First-principles data

| Compound | Symmetry | System | Theory | Remark | Surface energy per unit area [J/m²] | measured |
|---|---|---|---|---|---|---|
| (010)-oriented CaSn surface | Cmcm, No. 63 | 22.9 Å thick film | DFT (PBEsol) | - | 0.5 | - |
| L10 CoPt | P4/mmm | (110) surface, 9.4 Å film | MEAM (force field) | - | 2.4 | - |
| (110)-oriented Au2P2Pb surface | Cmcm, No. 63 | 9.5 Å thick film | DFT (PBE) | - | 0.4 | - |
| (11-20)-oriented In3NP2 surface | P3m1, No. 156 | 7.9 Å thick film | r2SCAN meta-GGA | - | 0.5 | - |
| (010)-oriented MoTi surface | Cmmm, No. 65 | 11.7 Å thick film | DFT (PBEsol) | doubtful: it includes the strain energy of another functional's geometry | 2.4 | - |
| (001)-oriented pyrite-type PdSb2 surface | - | 9.7 Å thick film | SevenNet-l3i5 (machine-learned potential) | - | 0.3 | - |
| (11-20)-oriented MgO4Zn3 surface | P3m1, No. 156 | 6.5 Å thick film | MACE-MPA-0 (machine-learned potential) | - | 1.0 | - |
| Al2GeSiO7 | Cm | (010) surface, 11.8 Å film | MACE-MPA-0 (machine-learned potential) | - | 1.7 | - |
| (110)-oriented AlMn2Nb surface | Fm-3m, No. 225 | 8.5 Å thick film | PET-OMat-S (machine-learned potential) | - | 2.1 | - |
| (110)-oriented BeO2Zn surface | I-42d, No. 122 | 7.6 Å thick film | DFT (PBE) | - | 1.0 | - |
| (11-20)-oriented BInP2 surface | P3m1, No. 156 | 5.5 Å thick film | PET-MAD-S 1.6 (machine-learned potential) | - | 0.4 | - |
| (100)-oriented AlTi surface | P4/nmm, No. 129 | 5.6 Å thick film | vdW-DF-cx | doubtful: it includes the strain energy of another functional's geometry | 1.9 | - |
| (0001)-oriented O3Y2 surface | R-3c, No. 167 | 10.1 Å thick film | LDA (VWN) | doubtful: it includes the strain energy of another functional's geometry | 1.6 | O3Y2 (cubic, Ia-3): mean surface energy 1.66 J/m² (surface enthalpy) |
| (001)-oriented MoSi6W2 surface | C222, No. 21 | 13.3 Å thick film | DFT (PBEsol) | doubtful: it includes the strain energy of another functional's geometry | 2.4 | - |
| (11-20)-oriented TiP-type AsZr surface | - | 7.6 Å thick film | MACE-MPA-0 (machine-learned potential) | - | 1.3 | - |
| (11-20)-oriented AlBaSi surface | P-6m2, No. 187 | 8.6 Å thick film | DFT (PBEsol) | - | 0.9 | - |